Calculated properties

crystal	symmetry	system	theory	remark	result
cobalt metal	P6₃/mmc	free-standing wire, 0.87 nm across and running along [2-1-10],, 14 atoms per unit cell, T = 300 K, transport along the wire axis	r²SCAN on rescaled PBEsol geometries	not checked against measurements	ballistic Landauer conductance at μ − E_F = -0.2 eV 9.82 G₀; ballistic Landauer conductance at μ − E_F = -0.1 eV 10.4 G₀; ballistic Landauer conductance at μ − E_F = +0.1 eV 10.4 G₀; ballistic Landauer conductance at μ − E_F = +0.2 eV 10.4 G₀
Rh	Fm-3m	free-standing 0.81 nm diameter [110] nanowire, 10 atoms per repeat, 300 K, current along the wire	PBEsol on rescaled r²SCAN geometries	not checked against measurements; functionals differ widely on its moments	ballistic Landauer conductance at μ − E_F = -0.2 eV 11.9 G₀; ballistic Landauer conductance at μ − E_F = -0.1 eV 12.3 G₀; ballistic Landauer conductance at μ − E_F = +0.1 eV 12.2 G₀; ballistic Landauer conductance at μ − E_F = +0.2 eV 11.2 G₀
tungsten monocarbide	P-6m2	free-standing wire, 0.61 nm across and running along [0001],, 8-atom W₄C₄ repeat unit, axial transport at 300 K	RPBE on rescaled r²SCAN geometries	not checked against measurements; partly reconstructed from the ideal cut; functionals differ widely on its moments	ballistic conductance 4.32 G₀; ballistic conductance per unit cross-sectional area 1.12 ×10¹⁵ S/m²; ballistic conductance per unit area normalised by its bulk value 4.91; ratio of electrical conductivity to that of the bulk for a common constant relaxation time 7.91; ratio of majority-spin to total ballistic conductance 57 %
Os	P63/mmc	free-standing 1.24 nm diameter [0001] nanowire, 37 atoms per repeat, 300 K, current along the wire	r2SCAN meta-GGA	not checked against measurements; magnetic here, unlike the bulk, perhaps spuriously; functionals differ widely on its moments; the k-mesh may miscount a channel	ballistic conductance 10.4 G₀; ballistic conductance per unit cross-sectional area 0.671 ×10¹⁵ S/m²; ballistic conductance per unit area normalised by its bulk value 0.467; ratio of electrical conductivity to that of the bulk for a common constant relaxation time 0.140; ratio of majority-spin to total ballistic conductance 44 %
wolfram	Im-3m	free-standing wire, 1.65 nm across and running along [111],, 37 atoms per unit cell, T = 300 K, transport along the wire axis	RPBE on rescaled r²SCAN geometries	not checked against measurements	ballistic Landauer conductance at μ − E_F = -0.2 eV 24.3 G₀; ballistic Landauer conductance at μ − E_F = -0.1 eV 26.2 G₀; ballistic Landauer conductance at μ − E_F = +0.1 eV 31.1 G₀; ballistic Landauer conductance at μ − E_F = +0.2 eV 32.7 G₀
ruthenium monoaluminide	Pm-3m	free-standing wire, 1.47 nm across and running along [100],, 38-atom Al₁₉Ru₁₉ repeat unit, axial transport at 300 K	r2SCAN meta-GGA	not checked against measurements; magnetic here, unlike the bulk, perhaps spuriously; functionals differ widely on its moments; the k-mesh may miscount a channel	ballistic Landauer conductance at μ − E_F = -0.2 eV 22.8 G₀; ballistic Landauer conductance at μ − E_F = -0.1 eV 21.8 G₀; ballistic Landauer conductance at μ − E_F = +0.1 eV 19.2 G₀; ballistic Landauer conductance at μ − E_F = +0.2 eV 18.9 G₀
niobium monoarsenide	I4₁md	free-standing wire, 1.02 nm across and running along [100],, 16-atom Nb₈As₈ repeat unit, axial transport at 300 K	RPBE on rescaled r²SCAN geometries	not checked against measurements; partly reconstructed from the ideal cut	ballistic Landauer conductance at μ − E_F = -0.2 eV 4.25 G₀; ballistic Landauer conductance at μ − E_F = -0.1 eV 2.47 G₀; ballistic Landauer conductance at μ − E_F = +0.1 eV 2.90 G₀; ballistic Landauer conductance at μ − E_F = +0.2 eV 3.89 G₀
tungsten silicide	I4/mmm	free-standing wire, 1.26 nm across and running along [110],, 42-atom W₁₄Si₂₈ repeat unit, axial transport at 300 K	PBEsol on rescaled r²SCAN geometries	not checked against measurements; functionals differ widely on its moments; its moments gain little, and may vanish with more k-points; the k-mesh may miscount a channel; very sensitive to the Fermi level	ballistic conductance 3.06 G₀; ballistic conductance per unit cross-sectional area 0.192 ×10¹⁵ S/m²; ballistic conductance per unit area normalised by its bulk value 1.39; ratio of electrical conductivity to that of the bulk for a common constant relaxation time 0.241
tantalum monoarsenide	I4₁md	free-standing wire, 1.28 nm across and running along [110],, 36-atom Ta₁₈As₁₈ repeat unit, axial transport at 300 K	r2SCAN meta-GGA	not checked against measurements; partly reconstructed from the ideal cut; the k-mesh may miscount a channel	ballistic conductance 3.62 G₀; ballistic conductance per unit cross-sectional area 0.219 ×10¹⁵ S/m²; ballistic conductance per unit area normalised by its bulk value 4.99; ratio of electrical conductivity to that of the bulk for a common constant relaxation time 1.93
molybdenum	Im-3m	free-standing wire, 0.62 nm across and running along [100],, 6 atoms per unit cell, T = 300 K, transport along the wire axis	RPBE on rescaled r²SCAN geometries	not checked against measurements; very sensitive to the Fermi level	ballistic Landauer conductance at μ − E_F = -0.2 eV 6.43 G₀; ballistic Landauer conductance at μ − E_F = -0.1 eV 6.67 G₀; ballistic Landauer conductance at μ − E_F = +0.1 eV 2.88 G₀; ballistic Landauer conductance at μ − E_F = +0.2 eV 4.06 G₀
RhSi	P213	free-standing 0.59 nm diameter [100] nanowire, 10 atoms per repeat, as Rh5Si5, 300 K, current along the wire	PBEsol + non-self-consistent spin-orbit coupling on rescaled r²SCAN geometries	not checked against measurements; partly reconstructed from the ideal cut	ballistic conductance 1.00 G₀; ballistic conductance per unit cross-sectional area 0.284 ×10¹⁵ S/m²; ballistic conductance per unit area normalised by its bulk value 2.97; ratio of electrical conductivity to that of the bulk for a common constant relaxation time 6.29
Ag	Fm-3m	free-standing 0.47 nm diameter [111] nanowire, 7 atoms per repeat, 300 K, current along the wire	r2SCAN meta-GGA	not checked against measurements; magnetic here, unlike the bulk, perhaps spuriously; another spin state competes; very sensitive to the Fermi level	ballistic conductance 1.08 G₀; ballistic conductance per unit cross-sectional area 0.490 ×10¹⁵ S/m²; ballistic conductance per unit area normalised by its bulk value 0.567; ratio of electrical conductivity to that of the bulk for a common constant relaxation time 0.110; ratio of majority-spin to total ballistic conductance 7.0 %
platinum monosilicide	Pnma	free-standing wire, 0.76 nm across and running along [001],, 18-atom Pt₉Si₉ repeat unit, axial transport at 300 K	PBEsol + non-self-consistent spin-orbit coupling on rescaled r²SCAN geometries	not checked against measurements; partly reconstructed from the ideal cut	ballistic Landauer conductance at μ − E_F = -0.2 eV 1.92 G₀; ballistic Landauer conductance at μ − E_F = -0.1 eV 1.69 G₀; ballistic Landauer conductance at μ − E_F = +0.1 eV 2.07 G₀; ballistic Landauer conductance at μ − E_F = +0.2 eV 1.97 G₀
niobium monophosphide	I4₁md	free-standing wire, 0.99 nm across and running along [100],, 16-atom Nb₈P₈ repeat unit, axial transport at 300 K	PBEsol on rescaled r²SCAN geometries	not checked against measurements	ballistic Landauer conductance at μ − E_F = -0.2 eV 3.43 G₀; ballistic Landauer conductance at μ − E_F = -0.1 eV 3.60 G₀; ballistic Landauer conductance at μ − E_F = +0.1 eV 4.82 G₀; ballistic Landauer conductance at μ − E_F = +0.2 eV 4.81 G₀
molybdenum monophosphide	P-6m2	free-standing wire, 0.44 nm across and running along [10-10],, 6-atom Mo₃P₃ repeat unit, axial transport at 300 K	PBEsol on rescaled r²SCAN geometries	not checked against measurements; partly reconstructed from the ideal cut; very sensitive to the Fermi level	ballistic conductance 1.08 G₀; ballistic conductance per unit cross-sectional area 0.550 ×10¹⁵ S/m²; ballistic conductance per unit area normalised by its bulk value 0.888; ratio of electrical conductivity to that of the bulk for a common constant relaxation time 0.479; ratio of majority-spin to total ballistic conductance 94 %
dipalladium silicide	P-62m	free-standing wire, 0.45 nm across and running along [0001],, 4-atom Pd₂Si₂ repeat unit, axial transport at 300 K	PBEsol on rescaled r²SCAN geometries	not checked against measurements; partly reconstructed from the ideal cut; gapped, so only thermal carriers conduct and the value is very unsure	ballistic conductance 0.0012 G₀; ballistic conductance per unit cross-sectional area 0.0006 ×10¹⁵ S/m²; ballistic conductance per unit area normalised by its bulk value 0.0012; ratio of electrical conductivity to that of the bulk for a common constant relaxation time 0.0002